compound; case; method; remark; result
H₂* dissociation to 2 H* on Cp/Mo(110) at 2.3 Cp/nm²; 1.75 nm² cell; optB88-vdW//rev-vdW-DF2; the same calculation in rev-vdW-DF2 missed its lab check on clean surfaces' barriers; "E_a,rev (from separately adsorbed products) 0.94 eV; transition-state energy relative to the gas-phase reactant -0.39 eV"
Al(CH₃)₂Cl(ads) → Al(CH₃)₂(ads) + Cl(ads) on θ-CuAl₂(001) (Al termination, Cu precoverage 21.9 nm⁻²); 1.46 nm² cell; optB88-vdW//rev-vdW-DF2; "the same calculation in rev-vdW-DF2 missed its lab check on clean surfaces' barriers; the surface itself rearranges; the layer rearranges into a lower form than its reference; an adsorbed state may be short-lived; the layer has a lower arrangement that the search missed; the barrier may be too high, as the path starts above the reactants' lowest state; counts from the reactant's rearranged layer; the top may be too high, as its layer is in a higher form than the reactant's; the layer is metastable"; E_a,rev (from separately adsorbed products) 1.06 eV
reaction Si2H6* + Br* → SiH3SiH2* + HBr* on Si-terminated C54-TiSi2(111) precovered with 8.8 Br per nm²; 1.36 nm² cell; optB88-vdW//rev-vdW-DF2; "the same calculation in rev-vdW-DF2 missed its lab check on clean surfaces' barriers; the surface itself rearranges; an adsorbed state may be short-lived; the layer rearranges into a higher form than its reference, and a lower one may exist; the layer has a lower arrangement that the search missed; the barrier may be too high, as the path starts above the reactants' lowest state; the layer rearranges into a lower form than its reference; the search may have missed a lower arrangement of the layer; may include a further rebuilding of the surface; the layer is metastable"; E_a,rev (from separately adsorbed products) 0.77 eV
Si₂H₆* dissociation to SiH₃SiH₂* + H* on Cl/Rh(111) with 4.0 Cl atoms/nm²; 1.01 nm² cell; rev-vdW-DF2; "this method missed its lab check on clean surfaces' barriers; a bond is so stretched that an adsorbate may be little more than its pieces; an adsorbed state may be short-lived; the saddle is mainly another motion than the bond's breaking"; E_a,rev (from separately adsorbed products) 3.23 eV
reaction H2* → 2 H* on Ru(0001) precovered with 1.9 dmpd per nm²; 1.59 nm² cell, dmpd: 2,4-dimethylpentadienyl; RPBE//rev-vdW-DF2; -; "E_a,rev (from separately adsorbed products) 0.65 eV; transition-state energy relative to the gas-phase reactant 0.03 eV"
the reaction CH4* → CH3* + H* on Al-terminated RuAl(100) precovered with 5.6 CH3 per nm²; 1.07 nm² cell; r²SCAN+rVV10//rev-vdW-DF2; "the same calculation in rev-vdW-DF2 missed its lab check on clean surfaces' barriers; the layer rearranges into a higher form than its reference, and a lower one may exist"; E_a,rev (from separately adsorbed products) 1.11 eV
dissociation of adsorbed AlH(CH₃)₂ into adsorbed Al(CH₃)₂ and H on CO-precovered Al/Ni-terminated NiAl(110) (8.5 CO/nm²); 0.94 nm² cell; optB88-vdW//rev-vdW-DF2; "the same calculation in rev-vdW-DF2 missed its lab check on clean surfaces' barriers; the products may have a lower form, or attract"; E_a,rev (from separately adsorbed products) 0.47 eV
reaction SiH2I2* → SiHI2* + H* on Si-terminated CoSi2(111) precovered with 4.0 (Cp) per nm²; 1.49 nm² cell; rev-vdW-DF2; "this method missed its lab check on clean surfaces' barriers; the layer rearranges into a higher form than its reference, and a lower one may exist"; E_a,rev (from separately adsorbed products) 0.61 eV